Computed values

r²SCAN gives the (100) surface of Co9GeSi2 (Pmmn) a γ_surf of 1.92 J m⁻².